compound, symmetry, system, theory, result
Mg5CdS6 (magnesium cadmium sulfide), "P31m, No. 157", -, HSE06 hybrid DFT, total magnetic moment per atom 0.00 μ_B/atom
GaAlSb2 (gallium aluminum antimonide), "R3m, No. 160", -, r2SCAN meta-GGA, r2SCAN electronic dielectric constant 12.51
Cs2SiSe2S, "C2/m, No. 12", -, r²SCAN+rVV10, total magnetic moment per atom 0.00 μ_B/atom
Ga3AlO6 (gallium aluminum oxide), "P-1, No. 2", -, r2SCAN meta-GGA, maximum directional lattice thermal conductivity at 300 K from the Boltzmann transport equation with r2SCAN 17.51 W m⁻¹ K⁻¹
CdI2-type rhodium ditelluride, -, -, optB86b-vdW, formation energy per atom -0.38 eV/atom
intermetallic TaWMo(113) surface, "Fmm2, No. 42", -, r2SCAN meta-GGA, surface formation energy 3.11 J m⁻²
Cu2MgSiTe4, I-42m, -, "AMSET without the carriers' screening of phonons (r²SCAN's bands fitted to HSE06's, with spin-orbit coupling)", "AMSET hole drift mobility at T = 600 K 96 cm2/V·s; p-type PF_max (AMSET, 600 K) 26.0 μW/(cm K²); S (AMSET, p = 10¹⁹ cm⁻³, T = 600 K) 361 μV K⁻¹; figure of merit zT at 600 K and optimal hole doping, using an assumed value of κl 0.93; AMSET hole mobility along the second-best axis at 600 K 92 cm2/V·s; inverse hole lifetime due to polar phonons in the impurity-free crystal at 600 K 33.1 per ps"
zinc-blende cadmium sulphide(110) surface, -, -, r2SCAN meta-GGA, surface formation energy 0.46 J m⁻²
Mg3Te2Se(101) surface, "Cc, No. 9", -, r²SCAN+rVV10, surface formation energy 0.51 J m⁻²
CuFe2P3O12, "P-1, No. 2", "gap: HSE06, wavelength: 193, period: 100, width: 30, height: 150", "Meep, on r²SCAN+U with the gap of HSE06", wire grid polarizer contrast ratio at 193 nm 3.9 dB; TM transmittance of the wire-grid polarizer at 193 nm 59 %
magnesium tetraboride, "Pnma, No. 62", "temperature: 300, mass of: Mg, mass: 6.0", "Boltzmann equation in r²SCAN, with Mg's mass set to 6", "relative coherence contribution to the lattice thermal conductivity at 300 K (BTE, r2SCAN, one element's mass changed) 2.45 %; relative weight of four-phonon processes in the scattering of heat-conducting phonons at 300 K after changing the mass of one atomic species (r2SCAN Boltzmann transport) 9.1 %; mean free path Λ50 at which the normalized cumulative κ_lat reaches 0.5 (r²SCAN BTE, one element's mass modified, T = 300 K) 98.5 nm; lattice thermal conductivity along the a axis at 300 K from the Boltzmann transport equation in r2SCAN with the atomic mass of one element changed 24.77 W m⁻¹ K⁻¹; b-axis lattice thermal conductivity at 300 K (BTE, r2SCAN) with the atomic mass of one element changed 37.00 W m⁻¹ K⁻¹; r²SCAN Boltzmann transport lattice thermal conductivity κ_lat along c at 300 K with an artificial mass for one element 26.22 W m⁻¹ K⁻¹"
WTeSe, "P-3m1, No. 164", -, r²SCAN+D4, formation energy per atom -0.32 eV/atom